DFT results

transition-state theory with Eckart tunneling on PBE0-D3(BJ)//ωB97X-D3(BJ) run on the gas-phase abstraction GeH4 + H → GeH3 + H2 finished: log₁₀[k∞(100 °C)/(cm³ molec⁻¹ s⁻¹)] = -10.0, log₁₀[k∞(200 °C)/(cm³ molec⁻¹ s⁻¹)] = -9.9, log₁₀[k∞(300 °C)/(cm³ molec⁻¹ s⁻¹)] = -9.8, log₁₀[k∞(400 °C)/(cm³ molec⁻¹ s⁻¹)] = -9.7
ωB97M-V//ωB97X-D3(BJ) run on gas-phase dissociation BMe2(NHtBu)⁺ → BMe2 + NHtBu⁺ (rearranged) (remark: not checked against measurements) finished: reaction energy for dissociation at 0 K = 1.88 eV